- Ni2Fe3P6TeO24 (space group R3, rhombohedral): r2SCAN+U computed least direct gap 1.34 eV, computed band gap with spin-orbit coupling 0.60 eV
- rubidium thallium ruthenium oxide (Rb3TlRu2O8) (space group P-3m1, trigonal): DFT-HSE06 computed least direct gap 2.43 eV
- Hf2ON2 (space group P1): DFT-r2SCAN computed least direct gap 2.38 eV, computed band gap with spin-orbit coupling 2.30 eV
- CsC6HO4Cl2·2H2O (space group P21/c, monoclinic): DFT-HSE06 computed least direct gap 2.04 eV, computed band gap with spin-orbit coupling 2.04 eV